Calculated properties

Compound & Symmetry & System & expt. & Theory & Remark & Result \\
\hline
ordered Hg0.4Zn0.6S0.4Se0.6 & Cm & neutral vacancy on the Hg sublattice (next to 3 S and 1 Se), pure-element reservoirs, 30-atom supercell & - & PBEsol & - & E_form 1.92 eV \\
LiPt & P-6m2 & (11-20) surface, 4.1 Å film & - & LDA & doubtful & density of states N(E) averaged over approximately EF ± 0.2 eV 0.821 states/eV per atom \\
TiSn4S10 & - & sheet & - & r2SCAN & - & ionisation energy 6.83 eV \\
TiVO4 & Cmmm & - & - & LDA & - & density of states N(E) averaged over approximately EF ± 0.4 eV 0.456 states/eV per atom; spin polarization near EF 69.38 %; largest atomic spin magnetic moment 0.673 μB \\
ordered HfSn0.5Si0.5O4 & Cmm2 & neutral vacancy on the O sublattice (site 4 of 4), pure-element reservoirs, 24-atom supercell & - & LAK & doubtful: it includes the strain energy of another functional's geometry & E_form 4.71 eV \\
In2AlPAs2 & Imm2 & (010) surface, 18.7 Å film & - & BLYP & - & ionisation energy 4.69 eV \\
SnCdTe2 & R-3m & neutral vacancy on the Cd sublattice, pure-element reservoirs, 28-atom supercell & - & optB88-vdW & - & E_form 0.83 eV \\
ordered Ge1.5Si1.5N4 & Cc & neutral Si on the Ge site (site 1 of 3), pure-element reservoirs, 28-atom supercell & - & PBE & - & E_form -2.42 eV \\
ZrO2 & P42/nmc & (100) surface, 10.9 Å film & ZrO2 (tetragonal, P42/nmc): mean surface energy = 0.9 J/m² (nanostructure, surface enthalpy, nanocrystalline samples, area from XRD crystallite size, oxide melt solution calorimetry) & r2SCAN+rVV10 & doubtful: it includes the strain energy of another functional's geometry & E_surf 1.48 J m-2 \\
ordered ScTa0.5Nb0.5O4 & C222 & - & - & MACE-MPA-0 (machine-learned potential) & - & G_VRH 48.80 GPa; Young's modulus (Voigt–Reuss–Hill average) 132.7 GPa; highest zone-center phonon frequency of the computed cell 820.8 1/cm; excess enthalpy over a mechanical mixture of I-4m2 ScTaO4 and I-4m2 ScNbO4 -1.337 meV/atom; ν (Hill average) 0.360; aggregate compressional wave velocity VP 6.677 km s⁻¹ \\
W4Cr & R-3m & - & - & PBE & - & density of states N(E) averaged over approximately EF ± 0.2 eV 0.547 states/eV per atom \\
Sr2Cl2BrI & R3m & (11-20) surface, 4.8 Å film & - & PBE & - & E_surf 0.16 J m-2 \\